DFT results

* hydroxylated (-111) surface of monoclinic HfO2 with 2.3 terminal and 2.3 bridging OH groups per nm², surface Hf atom (bonded to 7 O; 1.9 Å below the adsorbate-free surface's top heavy atom) beside reacted ClF3 (split into ClF2 (on Hf) and F (on Hf)), at a coverage of 0.76/nm²: HSE06 ΔSCF on r2SCAN+rVV10 geometries (remark: its lab check passed, but had no case like this; other products may be lower; less sure for a transition metal in a compound) Hf 4f7/2 binding energy shift relative to the substrate peak 0.16 eV